Gd$_2$Pt$_7$SiP$_3$ [I$\bar{4}$m2] | PBE+U | length of lattice vector a: 4.124 Å | length of lattice vector c: 26.35 Å
Pb2SnO3 [P21/m] | DFT (LDA) | mean atomic volume: 18.6 Å³ per atom
Li2TaNbO6 [C2], +1% uniaxial strain along [010] | MS2 (remark: doubtful) | conduction-band effective mass: 4.05 m_0
B$_5$AlN$_6$ [R3], -1% strain applied along the [0001] axis | DFT-PBE | total energy per atom referenced to zero strain: 1.486 meV atom⁻¹ | uniaxial tensile stress (negative in compression): -6.811 GPa
MnSe [P4/nmm] | rev-vdW-DF2 | density of states N(E) averaged over approximately E$_F$ ± 0.2 eV: 0.561 states/eV per atom | mean Fermi speed: 2.728 10⁵ m/s | DOS spin polarization near E$_F$: 33.59 % | largest single-site spin moment (m$_{max}$): 1.473 μB | Drude plasma energy ħω_p averaged over directions: 2.699 eV | basal-plane Drude plasma energy ħω_p: 3.245 eV
W$_4$AlC$_3$ [P6$_3$/mmc] | PET-OMAD-S (machine-learned potential) (remark: without LO-TO splitting) | highest Γ-point phonon frequency: 701 cm⁻¹
ordered W$_{0.25}$Mo$_{0.75}$O$_3$ [Pm], sheared by +0.75% between the [010] and [100] axes | rev-vdW-DF2 | mean NN distance: 1.778 Å | shortest bond length from Mo to its first coordination sphere: 1.680 Å | longest center-to-vertex distance in the Mo coordination polyhedron: 2.130 Å
Zr2Ti2VN5 [R-3m], +1.6% biaxial strain in the (0001) plane | DFT-PBEsol | density of states N(E) averaged over approximately E$_F$ ± 0.2 eV: 0.497 states/eV per atom | total energy per atom referenced to zero strain: 7.222 meV atom⁻¹ | avg. in-plane stress (+ = tension): 7.132 GPa
MoVSn$_2$Se$_8$ [Pm] | rev-vdW-DF2 | mean atomic volume: 23.3 Å³ per atom
NiPO₃, two-dimensional crystal, at the lattice parameters of TiPO₃ | DFT (r2SCAN) | largest single-site spin moment (m$_{max}$): 1.663 μB
TiGe$_3$O$_8$ [C2/m], -1% biaxial strain parallel to (010) | DFT (r2SCAN) | mean atomic volume: 9.5 Å³ per atom
Cs2CuAlBr6 [P4/mmm] | DFT-PBE | length of lattice vector a: 5.285 Å | length of lattice vector c: 11.45 Å | ρ$_{calc}$: 4.340 g cm⁻³ | mean NN distance: 2.798 Å